Computed values

We ran r2SCAN+D3(BJ) on Cu$_{3}$Ge [P$\bar{6}$m2] (remark: doubtful) and found that its mean Fermi velocity is 8.849 10⁵ m/s.

Experimentally, CoFe (Pm-3m) has an ordered moment of 2.9 μB (for Fe). We ran PBEsol on CoFe [R-3m] and found that its mean Fermi velocity is 2.896 10⁵ m/s, its largest spin moment on one atom is 2.446 μB and its energy relative to the Pmm2 structure is 69.68 meV/atom.

When Ti3Hg [Pm-3m] is calculated with WC (remark: doubtful), the mean Fermi velocity is 2.394 10⁵ m/s.

When HfN$_{2}$Zr [P$\bar{6}$m2] (+3% biaxial strain in the (11-20) plane) is calculated with PBE (remark: doubtful), the mean Fermi velocity is 4.542 10⁵ m/s and the energy relative to the unstrained cell is 34.02 meV/atom.

When GaInTe$_{2}$ [P4/mmm] is calculated with PW91 (remark: doubtful), the mean Fermi velocity is 7.526 10⁵ m/s.

When Au$_{3}$Zn [Pm$\bar{3}$m] (on the lattice of Au3Cd) is calculated with optB88-vdW (remark: doubtful), the mean Fermi velocity is 10.58 10⁵ m/s.

We ran WC on Ag$_{2}$AuSn [P3m1] and found that its mean Fermi velocity is 10.29 10⁵ m/s.

When B2 MnV (+1.8% shear strain between [001] and [110]) is calculated with AM05, the mean Fermi velocity is 4.973 10⁵ m/s.